Computed values

r2SCAN gives orthorhombic NdOS (No. 64) a theoretical density of 5.74 g/cc and an E_hull (compound itself excluded from the hull) of 4 meV atom⁻¹.